AM05 predicts that Fe2Co6PdPtNi6 [I4mm, no. 107] (remark: doubtful: it includes the strain energy of another functional's geometry) has a mixing enthalpy with respect to P4mm FeCo3PtNi3 and P4mm FeCo3PdNi3 of -2.050 meV per atom.
rigid-ion Morse (force field) gives Zn3SiO5 [P4/nmm] a cell volume per atom of 10 Å3/atom.
WC predicts that C [R-3, no. 148] has a calculated E_g of 3.4 eV. Experimentally, C (phase not stated) has a band gap of 5.48 eV (0 K, indirect).
r2SCAN meta-GGA gives the (001) face of alpha-cristobalite GeO2 (9.1 Å film) (remark: doubtful: it includes the strain energy of another functional's geometry) a surface energy σ of 1.7 J/m2.
DFT-LDA predicts that KMnFeAs2 [Cmme] has a DOS within ~0.2 eV of E_F of 0.703 states/eV per atom, a spin polarisation of the electronic states near the Fermi level of -49.29 % and a maximum local spin moment of 1.692 Bohr magnetons.
rev-vdW-DF2 gives a 2D form of FeCoSeTe [Pmm2, no. 25] (4 layers) (remark: doubtful) a cleavage energy of 0.4 J/m2.
DFT (PBE) predicts that Cs4PCl [Pmc21, no. 26] has an a-axis lattice constant of 5.849 Å, a cell parameter along the b axis of 11.05 Å and a c-axis length of 8.888 Å.
DFT (PBEsol) predicts that ordered Mg0.5Zn0.5Al4HfN6 [Cm, no. 8] has a density ρ of 5.042 g/cm3, an average nearest-neighbor distance of 1.911 Å, an a-axis lattice constant of 5.604 Å, a cell parameter along the b axis of 9.720 Å, a c-axis length of 10.04 Å and a β angle of the conventional unit cell of 90.00 deg.
DFT (PBEsol) predicts that a neutral N-site vacancy (next to 1 Ge and 2 Si) in GeSiN2O [P21, no. 4] (30-atom cell) has an average outward breathing displacement of the defect's nearest neighbours of -0.090 Å and a maximum atomic displacement in the host lattice of 0.336 Å.
PBE+D3(BJ) predicts that the (110) face of tetragonal AgInSe2 (10.9 Å film) has an ionisation energy of 5.6 eV.
PET-MAD-S 1.6 (machine-learned potential) gives a neutral Al-on-As antisite (next to 3 Al and 1 Ga) in InGaAlAs3 [P3m1, no. 156] (24-atom cell, from the pure elements) a formation enthalpy of 3.6 eV.
PBE+D3(BJ) predicts that a 2D form of ordered W0.5Mo0.5Se1.5Te0.5 [P2/m, no. 10] (2 layers) has a cleavage energy of 0.6 J/m2.
r2SCAN meta-GGA predicts that S substituting for C in TiHfCN [R3m] (1 in 7) has a DOS within ~0.4 eV of E_F of 0.284 states/eV per atom.
DFT (PBE) gives a neutral Br vacancy in a sheet of CuBr2 (36-atom cell) (remark: doubtful: the cells may be in different spin or electronic states, so their differences needn't come from the stated change) a DOS within ~0.4 eV of E_F of 0.745 states/eV per atom.
PET-MAD-S 1.6 (machine-learned potential) gives the (110) face of nantokite (CuCl) (3.8 Å film) a surface energy σ of 0.1 J/m2.
DFT (PBE) predicts that the (100) face of orthorhombic Ni2Si (10.0 Å film) has a DOS within ~0.2 eV of E_F of 0.503 states/eV per atom.
DFT (PBE) predicts that the (100) face of MgAg3 [I4/mmm, no. 139] (4.1 Å film) (remark: doubtful) has a DOS within ~0.2 eV of E_F of 0.366 states/eV per atom.
DFT (PBEsol) predicts that a neutral Li-site vacancy in Li2O [R-3m, no. 166] (under +1.6% of biaxial strain in the (111) plane, 24-atom cell) (remark: doubtful: the moment doesn't fit the electron count, so bands are partly filled on this k-mesh) has a total spin moment per cell of 0.844 Bohr magnetons and a maximum local spin moment of 0.127 Bohr magnetons.
HSE06@PBE gives a sheet of SnGeSe2 [P21/m] (2 layers) a calculated E_g of 1.1 eV.
PBEsol+D3(BJ) gives P substituting for Si (next to 1 Ge and 3 Si) in Si2CGe [R3m] (1 in 14) a DOS within ~0.4 eV of E_F of 0.172 states/eV per atom.
WC predicts that HfWCN [P3m1, no. 156] has a DOS within ~0.4 eV of E_F of 0.375 states/eV per atom.
DFT (PBEsol) gives GeSi4 [R-3m] an a-axis lattice constant of 3.874 Å and a c-axis length of 47.38 Å.
r²SCAN+rVV10 gives a sheet of GeSb2S2Te2 [R3m] (1 layer) (remark: doubtful) a conduction band minimum below the vacuum level of 5.2 eV.
r2SCAN meta-GGA predicts that Zn substituting for Al in B2 AlNi [Pm-3m] (1 in 16) has an energy of substitution of 0.9 eV.